At the DFT (r2SCAN) level, Pt$_2$SeS (P$\bar{4}$m2, No. 115) shows a B/G of 4.38, a longitudinal sound velocity v$_L$ of 4.04 km s⁻¹, a transverse sound velocity of 1.69 km s⁻¹, an average acoustic velocity of 1.91 km s⁻¹, a θ$_{Debye}$ of 209 K and a minimum lattice thermal conductivity of 0.56 W/(m·K). At the r2SCAN+rVV10 level, Na$_3$InS$_3$ (C2/c, No. 15) shows an electron effective mass along a direction 9° from [100] of 0.29 m₀, an electron m* (∥ b) of 0.32 m₀ and an effective electron mass at 9° to the ab-plane normal of 0.36 m₀. According to DFT (r2SCAN), Sc$_2$Pd$_3$Pt$_3$ (Pmmm, No. 47) has a V/N of 15.7 Å^3/atom. At the r2SCAN+U level, KMnAmWO$_6$ (P2$_1$, No. 4) shows an average partial charge on potassium by Bader partitioning of 0.84 e, an average partial charge on manganese by Bader partitioning of 1.58 e, an average partial charge on americium by Bader partitioning of 2.13 e, an average partial charge on tungsten by Bader partitioning of 3.15 e and an average partial charge on oxygen by Bader partitioning of -1.28 e.